Computed values

formula & system & functional & remark & log10 of the rate of passage through the TS in s⁻¹ per free site from the gas-phase reactant at 1 Torr and 25 °C & log10 of the rate of passage through the TS in s⁻¹ per free site from the gas-phase reactant at 1 Torr and 250 °C & log10 of the rate of passage through the TS in s⁻¹ per free site from the gas-phase reactant at 1 Torr and 600 °C & log10 of the rate constant in s⁻¹ for reaction from the adsorbed state at 25 °C & log10 of the rate constant in s⁻¹ for reaction from the adsorbed state at 250 °C \\
\hline
Si(110):H (1 H per top Si) & etch step (*Si)(*SiH)SiF2 + HCl(g) → (*SiH)SiClF2 + *SiH (HCl breaking the Si-Si back bond; once the site has reacted with 1 HF), 1.25 nm² cell & transition-state theory on HSE06-D3(BJ)//r2SCAN+rVV10 with a CCSD(T) cluster correction & r2SCAN+rVV10 missed its lab check on barriers & -29.9 & -15.8 & -8.2 & -23.8 & -8.5 \\